Calculated properties

- gaseous MoO2Cl(OiPr), name: chloro(isopropoxo)dioxomolybdenum: ωB97X-D3(BJ) shortest Mo-O distance (center to ligand) 1.666 Å, longest Mo-O distance (center to ligand) 1.836 Å, Mo-Cl distance 2.265 Å, smallest Cl-Mo-O angle 109 degrees, largest Cl-Mo-O angle 110 degrees, smallest O-Mo-O angle 108 degrees
- wurtzite GaN in P6$_3$mc, F-Li pair (F$_{\mathrm{i}}$–Li$_{\mathrm{Ga}}$), ground-state configuration in each charge state: DFT-r2SCAN (remark: not checked against measurements) relaxation volume (charge -2, Fermi level at the valence band top) 10.1 Å³, relaxation volume (charge -2, Fermi level at the conduction band bottom) -1.3 Å³, slope of the formation energy with tensile biaxial strain in the (001) plane (charge -2, Fermi level at the valence band top) -93 meV/%, slope of the formation energy with tensile strain under uniaxial stress along [100] (charge -2, Fermi level at the valence band top, minimum over orientations) -45 meV/%, slope of the formation energy with tensile strain under uniaxial stress along [100] (charge -2, Fermi level at the valence band top, maximum over orientations) -25 meV/%
- clean Ru(0001), Si atom (in CH3Cl2Si; bonded to C and 2 Cl, and to Ru of the surface) of reacted SiMeCl3 (split into CH3Cl2Si (on Ru) and Cl (on Ru)), at a coverage of 0.99/nm²: r2SCAN ΔSCF on r2SCAN+rVV10 geometries (remark: its lab check passed, but had no case like this; other products may be lower) core-level Si 2p3/2 binding energy (from the Fermi level, calibrated to one measured line) 100.84 eV
- amorphous In-Ga-Zn oxide (In:Ga:Zn = 2:1:1), O atom (bonded to 2 In and 1 Ga at 1.82 to 2.17 Å), defect-free, quenched sample 7: r2SCAN with semicore states (remark: such values missed their lab check; a learned potential made the glass) quadrupole coupling C_Q of ¹⁷O 4.86 MHz
- reactant complex (RC) for gas-phase formation of MoO(OSi(OSiH$_3$)$_3$)(OH)Br$_2$ from MoO$_2$Br$_2$ and Si(OH)(OSiH$_3$)$_3$, singlet; second reactant: a molecular model of a lone silanol; surface modeled: silica: ωB97X-D3(BJ) H-O distance (bond that the reaction breaks) 0.96 Å, H-O Mayer bond order (bond that the reaction breaks) 0.91, Mo-O distance (bond that the reaction forms) 2.43 Å, Mo-O Mayer bond order (bond that the reaction forms) 0.20, H-O distance (bond that the reaction forms) 2.76 Å, H-O Mayer bond order (bond that the reaction forms) 0.00
- InGaZnO$_4$ in the amorphous phase, O atom (bonded to 3 In; 3.46 Å from the defect) at interstitial H (charge +1; as a hydroxyl; nearest metals Zn at 2.2 Å, Zn at 2.4 Å, In at 2.5 Å, Ga at 2.7 Å and Ga at 2.8 Å): DFT-r2SCAN (remark: such values missed their lab check; a learned potential made the glass) quadrupole coupling C_Q of ¹⁷O 5.58 MHz, field-gradient asymmetry η 0.19
- β-Si$_3$N$_4$(0001) (6.0 NH$_2$/nm², 6.0 NH/nm²), O atom (in C5H7O2, which has no bond to the surface; bonded to C; accepting 3 H bonds from N; one of 2 alike) of reacted acetylacetone (enol) (split into C5H7O2 (with no bond to the surface) and H (on N)), at a coverage of 0.67/nm²: r2SCAN ΔSCF on r2SCAN+rVV10 geometries (remark: not checked against measurements; other products may be lower) core-level O 1s binding-energy shift (relative to O bonded to C in gaseous Hacac) -2.60 eV, initial-state part of the O 1s shift (relative to O bonded to C in gaseous Hacac) -1.42 eV, final-state (screening) part of the O 1s shift (relative to O bonded to C in gaseous Hacac) -1.18 eV
- clean Mo(110), MoO2Br2 adsorbed on a full inhibitor layer of acetylacetone (enol) (bound by Hacac → C5H7O2* + ½ H2; 3.3 per nm²), surface cell area 1.54 nm²: rev-vdW-DF2//r2SCAN+rVV10 (remark: not checked against measurements; it binds more strongly between the inhibitors; the adsorbed precursor is ionized, so this holds only at about one per cell) molecular adsorption energy (negative if bound) -0.70 eV
- gas-phase reaction NbMe5 + H2O → NbMe4(OH) + CH4: r2SCAN-D4//PBE0-D3(BJ) (remark: not checked against measurements; the barrier from the reactants' complex may be much higher) activation enthalpy at 298 K (one step, from separated reactants) 3.2 kJ/mol
- a-InZnO (In:Zn = 5:1), In atom (bonded to 5 O at 2.09 to 2.19 Å), undefected host, quenched structure no. 2: r2SCAN with semicore states (remark: such values missed their lab check, which had only other elements; a learned potential made the glass) quadrupole coupling C_Q of ¹¹⁵In 264 MHz
- polar orthorhombic (Pca21) Hf0.5Zr0.5O2 with Mg on 3.12% of the cation sites and compensating vacancies on 1.56% of the O sites, (001) film at -1% biaxial strain, one quasi-random Zr16Hf15MgO63 cell, uniform polarization reversal through the tetragonal structure: DFT-PBEsol (remark: not checked against measurements) switching barrier 47.9 meV per formula unit, energy of the reversed state relative to the start, with the dopants left in place 10.3 meV per formula unit, spontaneous polarization (half the charge switched along c) 53.2 μC/cm²
- gaseous GeCl3(OiPr)⁻, doublet, anion of: trichloro(isopropoxy)germane: ωB97X-D3(BJ) largest Cl-Ge-O angle 102 degrees
- CH$_3$C(CH$_2$)NH$_2$* on Rh(111): r2SCAN+rVV10//rev-vdW-DF2 (remark: the same calculation in rev-vdW-DF2 missed its lab check; the slab's lower magnetic state isn't used) adsorption energy (negative if bound) -2.20 eV, formation energy (against CH4(g), NH3(g) and H2(g)) 1.44 eV
- amorphous In-Ga-Zn oxide (In:Ga:Zn = 1:3:2), Ga atom (bonded to 4 O; 3.62 Å from the defect) at an O vacancy (charge +2; the missing O was bonded to 2 In and 1 Ga; nearest metals Ga at 2.0 Å, Ga at 2.4 Å, In at 2.4 Å, In at 3.0 Å and Ga at 3.0 Å): DFT-r2SCAN (remark: not checked against measurements; a learned potential made the glass; includes a lasting rearrangement of the glass; without the cell's charged background, about 0.2 eV higher per unit of positive charge; with the core hole its sign may differ) initial-state Ga 1s binding-energy shift (relative to its element's mean in the defect-free film) 0.08 eV, initial-state Ga 1s binding-energy shift (relative to the same atom without the defect) 0.17 eV
- dangling bond on an N atom bonded to two Si and one Ga, near Si$_3$N$_4$/polar-Al$_{0.25}$Ga$_{0.75}$N interfaces, 1.1 Å into the amorphous Si3N4 from interface 1, the metal face, (0001), of Al0.25Ga0.75N against Si3N4, total charge 0, reaction: N• + H2 → N-H + H: r2SCAN + harmonic transition-state theory (remark: one path at one site in one model; the released atom ends up bonded, not free; more than one step, with one saddle converged; only H's modes are counted; no tunnelling; not checked against measurements) kinetic isotope effect on the forward rate, hydrogen over deuterium (at 125 °C) 1.3, kinetic isotope effect on the forward rate, hydrogen over deuterium (at 400 °C) 1.3, kinetic isotope effect on the reverse rate, hydrogen over deuterium (at 125 °C) 1.2, kinetic isotope effect on the reverse rate, hydrogen over deuterium (at 400 °C) 1.2
- CsCl-type IrAl(110) carrying a lone Ti adsorbate in every surface cell, A = 101 Å² per surface cell: PBEsol + Boltzmann transport (remark: the same calculation in r2SCAN missed its lab check on pure metals; a wider cell would probably scatter more) diffuseness 1 - p of electron scattering (share of drift momentum lost, 0 if specular) 0.353, added resistivity times thickness per surface of a thick film (averaged over current directions) 14.43 μΩ cm nm, added resistivity times thickness per surface of a thick film (current along [001]) 10.48 μΩ cm nm, added resistivity times thickness per surface of a thick film (current along [1-10]) 18.24 μΩ cm nm, diffuse-scattering cross-section per defect 12.2 Å², rise in resistivity times thickness over the clean surface's, scaled to one defect per nm² 4.99 μΩ cm nm
- 8-formula-unit SrTiO$_3$ perovskite supercell with 3 Zr substituted for Ti, space group P1, single quasi-random configuration, relaxed stress-free cell, referred to pseudocubic axes a ≤ b ≤ c: DFT-PBEsol (remark: not checked against measurements) lattice constant a 3.969 Å, lattice constant b 3.969 Å, lattice constant c 3.980 Å, volume per formula unit 62.70 Å³, mean bond angle at the anions that join octahedra 163.3 degrees, largest deviation of a cell angle from 90° 0.1 degrees
- wurtzite GaN with 33.3% Y on the cation sublattice, (0001) layer, -1% biaxial strain, one quasi-random Ga$_{32}$Y$_{16}$N$_{48}$ structure, lowest polarization-inversion path found with no constraint on the path, 48 formula units: r2SCAN+rVV10 volume per cation site (at the transition state) 26.56 Å³, c/a ratio (at the transition state) 1.612, calculated band gap (at the transition state) 2.09 eV
- fluorinated monoclinic ZrO2(-111), with 18.0 F per nm², reaction Zr* + 4 F* + SiBr4(g) → Zr vacancy + ZrF3Br(g) + SiFBr3(g) at a top Zr atom (originally bonded to already come out onto the surface, 6.4 Å from its site, and has 6 F), in a rebuilt form of the surface, 1.33 nm² cell: RPBE//r2SCAN+rVV10 (remark: r2SCAN+rVV10 missed its lab check on which materials etch; the surface has many rebuilt forms, and lower ones may exist; the surface is metastable, as it has a lower form) overall reaction energy per atom removed 0.67 eV
- hexagonal La$_2$O$_3$, H-H pair (H$_{\mathrm{i}}$–H$_{\mathrm{i}}$), O site (4 × La, 2.37–2.45 Å), q = +2: DFT-r2SCAN Bader charge of O (one atom 0.3 Å from the defect's centre) -1.39 e, Bader charge of La (one atom 2.1 Å from the defect's centre) 2.04 e, Bader charge of O (mean over 2 atoms 2.6 Å from the defect's centre) -1.42 e, Bader charge of La (mean over 3 atoms 2.7 Å from the defect's centre) 2.08 e, Bader charge of O (one atom 3.2 Å from the defect's centre) -1.42 e, Bader charge of O (one atom 3.4 Å from the defect's centre) -1.37 e
- wurtzite GaN with Ca on 16.7% of the cation sites and Zr on 16.7% of the cation sites, stress-free, one quasi-random Ga32Ca8Zr8N48 cell: DFT-PBEsol (remark: not checked against measurements) longitudinal sound speed along c at open circuit 6.45 km/s
- amorphous TiO2 with 4.1 OH per nm², reaction O-H* + Ti(NMe2)4 → O-Ti(NMe2)3* + HNMe2 (Ti(NMe2)4 = tetrakis(dimethylamido)titanium) at a full inhibitor layer of butanethiol (bound by BuSH + OH* → C4H9S* + H2O; 2.7 per nm²), less one molecule per cell,, 1.46 nm² cell, gas at 10 Pa: transition-state theory on r2SCAN+rVV10 (remark: not checked against measurements; one patch of a glass that a learned potential made; with estimated vibrations) log10 of the net rate per site in s⁻¹, ignoring competing reactions (150 °C) 4.2, log10 of the net rate per site in s⁻¹, ignoring competing reactions (250 °C) 4.2, log10 of the net rate per site in s⁻¹, ignoring competing reactions (350 °C) 4.1
- amorphous WO$_3$ slab with a surface OH density of 4.1 per nm², modeling the native oxide on tungsten, reaction C3H9Si* + H2 → C3H10Si + H* at a full inhibitor layer of (dimethylamino)trimethylsilane (bound by SiMe3(NMe2) + H* → SiC3H9* + C2H7N; 2.7 per nm²), 10 Pa gas pressure, 1.46 nm² cell: transition-state theory on optB88-vdW//r2SCAN+rVV10 (remark: r2SCAN+rVV10 missed its lab check on layers' densities and losses; a higher saddle may lie on the way; one patch of a glass that a learned potential made; the loss may only thin the layer) log10 of the net rate per site in s⁻¹, ignoring competing reactions (150 °C) -23.8, log10 of the net rate per site in s⁻¹, ignoring competing reactions (250 °C) -18.7, log10 of the net rate per site in s⁻¹, ignoring competing reactions (350 °C) -15.2, log10 of the net rate per site in s⁻¹, ignoring competing reactions (450 °C) -12.6
- amorphous SiO2 with 4.1 OH per nm², TiCl4 adsorbed on a full inhibitor layer of bis(dimethylamino)dimethylsilane (bound by SiMe2(NMe2)2 + H* → SiC4H12N* + C2H7N; 2.1 per nm²), 1.45 nm² cell: rev-vdW-DF2//r2SCAN+rVV10 (remark: not checked against measurements; one patch of a glass that a learned potential made; the slab has a lower form) molecular adsorption energy (negative if bound) -0.39 eV
- reaction [CH3][N]1[SiH]2[N]([CH3])[C]12[CH3]* → cyclo[C(CH3)(NCH3)N(CH3)SiH]* on Ir(111): r2SCAN+rVV10//rev-vdW-DF2 (remark: not checked against measurements; a pose with a barely broken bond is lower; a bond is so stretched that an adsorbate may be little more than its pieces) reaction energy (each species adsorbed separately) 0.39 eV
- Mg-substituted m-phase ZrO$_2$ (P21/c) with a Mg cation fraction of 6.25% and a compensating O-vacancy fraction of 3.12%, in-plane cell vectors of the polar phase's (111) plane scaled by +2% biaxial strain, own orientation of lowest energy, one special quasi-random Zr$_{30}$Mg$_2$O$_{62}$ cell: r2SCAN+rVV10 volume per cation site 33.97 Å³, mean in-plane stress (positive if tensile) -1.7 GPa
- clean Ge(001)-2x1 with its in-plane lattice constant changed by −1.5%, reaction Si2H6(g) → Si2H5* + H* (dissociative adsorption) at the two atoms of one dimer (bare Ge and bare Ge), 2.48 nm² supercell: transition-state theory on rev-vdW-DF2//r2SCAN+rVV10 (remark: r2SCAN+rVV10 missed its lab check on barriers) log10 of the rate of crossing the barrier in s⁻¹ (from the gas at 1 Torr, per free site, 300 °C) -0.3, log10 of the rate of crossing the barrier in s⁻¹ (from the gas at 1 Torr, per free site, 400 °C) 0.0, log10 of the rate of crossing the barrier in s⁻¹ (from the gas at 1 Torr, per free site, 500 °C) 0.2, log10 of the rate constant of crossing the barrier in s⁻¹ (from the adsorbed state, 300 °C) 7.5, log10 of the rate constant of crossing the barrier in s⁻¹ (from the adsorbed state, 400 °C) 8.2, log10 of the rate constant of crossing the barrier in s⁻¹ (from the adsorbed state, 500 °C) 8.8
- CCHCHCHCC* dissociation to CHCHCHCC* + C* on β-Mo$_2$N(001) (Mo/N termination): rev-vdW-DF2 (remark: not checked against measurements) reaction energy (each species adsorbed separately) -0.67 eV
- gas-phase electron-impact dissociative ionization e + SiH$_2$FI → SiH$_2$I⁺ + F + 2e: CCSD(T)//ωB97X-D3(BJ) (remark: not checked against measurements) thermochemical threshold energy at 0 K 14.03 eV
- amorphous SiBCN network in which 8% of the atoms are hydrogen (simulation cell Si$_{28}$B$_{24}$N$_{54}$C$_8$H$_{10}$), reaction Si-C + H2O → Si-OH + H-C of one molecule with one Si-C bond, one representative site: d(Si–C) = 2.01 Å, attacked Si neighbors 2 N + 2 C, leaving C neighbors 4 Si, ∠Si–C–Si = 91°, 115°, 117° from this bond: PBE0-D3(BJ) on r2SCAN+rVV10 geometries (remark: the same calculation in r2SCAN+rVV10 missed its lab check on reaction energies; the glass is a bond-switching model; other bonds change too; this glass's gap and easiest reactions may be those of defects) reaction energy (from the free gas and the empty glass, negative if favourable) 1.28 eV
- the reaction W((CH3)3CN)* + O* → W(CH3C(CH2)(CH3)N)* + OH* on W(110): rev-vdW-DF2 (remark: the barrier may be far too high, as the path may not begin at the reactant's lowest pose) C-H distance in the transition state (breaking bond) 1.51 Å, H-O distance in the transition state (forming bond) 1.19 Å, magnitude of the transition state's imaginary frequency (rigid slab) 1174 cm-1, net Bader charge on the adsorbate in the transition state -1.73 e, zero-point correction to the forward barrier -0.15 eV
- c-Si, B-Au pair (B$_{\mathrm{Si}}$–Au$_{\mathrm{Si}}$), spin-1 center in the 0 charge state, symmetry close to C1: r2SCAN on HSE06 geometries (remark: the ground state is unsure) net spin on all the Au atoms 0.30 electrons, net spin on all the B atoms 0.32 electrons, net spin on all the Si atoms 1.39 electrons